* Bi2Te2O, two-dimensional (2D) nanosheet: PBE+D3 (remark: doubtful) IP 4.89 eV